HSE06 + Boltzmann transport with a constant mean free path predicts that L12 Pt3Ga (r2SCAN structure) (remark: the same calculation in r2SCAN missed its lab check; the lattice has imaginary phonons at 295 K in one or more functionals) has an apparent Hall density at T = 295 K based on the magnitude of the average RH of 3.10 ×10²² cm⁻³ and a Hall mobility at 295 K divided by the mean free path in nm of 1.75 cm²/(V s).

LAK + Boltzmann transport with a constant mean free path predicts that Nb2C (space group P-3m1) (r2SCAN structure) (remark: the same calculation in r2SCAN missed its lab check; the lattice has imaginary phonons at 295 K in one or more functionals) has an apparent Hall density at T = 295 K based on the magnitude of the average RH of 0.372 ×10²² cm⁻³ and a Hall mobility at 295 K divided by the mean free path in nm of 6.97 cm²/(V s).

PBEsol + Boltzmann transport with a constant mean free path predicts that AuTlSb (space group Pna21) (r2SCAN structure, axes c < a < b) (remark: the same calculation in r2SCAN missed its lab check; without dispersion, so weakly bound layers or chains may lie too far apart; so anisotropic that a polycrystal's value can lie far from the mean) has an apparent Hall density at T = 295 K based on the magnitude of the average RH of 0.378 ×10²² cm⁻³ and a Hall mobility at 295 K divided by the mean free path in nm of 2.95 cm²/(V s).

r2SCAN + Boltzmann transport with a constant mean free path gives LiSrGe2 (space group Pnma) (r2SCAN structure, axes b < a < c) (remark: this method missed its lab check; so anisotropic that a polycrystal's value can lie far from the mean) an apparent Hall density at T = 295 K based on the magnitude of the average RH of 1.34 ×10²² cm⁻³ and a Hall mobility at 295 K divided by the mean free path in nm of 1.47 cm²/(V s).